compound	space group	theory	result	measured
Bi2C43O9	No. 146	r²SCAN+rVV10	net magnetic moment μ 0.00 μB/atom	-
caesium cyanide (CsCN)	No. 160	DFT (r2SCAN)	volumetric mass density 3.46 g/cm³; energy above the convex hull of competing phases 89 meV atom⁻¹; cohesive energy E_c 4.74 eV/atom	CsCN (Pm-3m): density = 3.34 g/cm³